1. lanthanum nickel arsenide (La2Ni3As4) (No. 115): r²SCAN mean energy of the filled arsenic 4s states measured from the Fermi level -11.51 eV, As 4p orbital occupancy per atom 3.6, mean energy of the filled arsenic 4p states measured from the Fermi level -3.80 eV
2. iridium tin sulfide (IrSn3S) (No. 15): r²SCAN electron effective mass m* 0.23 m_0
3. cesium gold americium selenide (CsAuAmSe3) (No. 63): r²SCAN+rVV10 Vzz at the Cs nucleus 6.06 ×10²¹ V/m², EFG asymmetry parameter η at the Cs site 0.57, Cs quadrupolar coupling constant CQ (absolute value) 0.502 MHz, maximum cesium nuclear quadrupole resonance (NQR) frequency 0.104 MHz
4. C14H10HgN6S2 (No. 15): r²SCAN+rVV10 mh* (∥ b) 14 m_0, effective hole mass along a direction tilted 21° from the normal to the b–c plane 14 m_0, hole mass 18° off [10−1] 33 m_0
5. intermetallic Sr3Ga9Al2 (No. 71): r²SCAN color coordinate L* 84, color coordinate a* 0.00, yellowness (b*) -1, chroma C* 1
6. intermetallic ScPd6Al (No. 123): r²SCAN Al quadrupolar coupling constant CQ (absolute value) 1.06 MHz, maximum aluminum nuclear quadrupole resonance (NQR) frequency 0.318 MHz
7. K2NiIO6 (No. 12): HSE calculated Eg 2.76 eV
8. thallium copper osmium chloride (TlCuOsCl6) (No. 5): r²SCAN+rVV10 effective density of states in the valence band at 300 K 1.8e+20 cm⁻³, energy offset ΔE to the next same-spin valence band 0.12 eV, absolute VBM↑–VBM↓ separation 0.33 eV
9. intermetallic Sr2Ni17 (No. 166): r²SCAN Ni 3d orbital occupancy per atom 8.9, mean energy of the filled nickel 3d states measured from the Fermi level -2.09 eV
10. intermetallic Y3Ni4 (No. 71): r²SCAN V/N 18.8 Å³/atom
11. zirconium vanadium chloride (ZrVCl6) (No. 163): HSE highest V on-site moment magnitude within atom-centered spheres 2.46 μ_B
12. thallium vanadium bromide (TlV2Br6) (No. 12): r²SCAN+U+rVV10 V/N 30.4 Å³/atom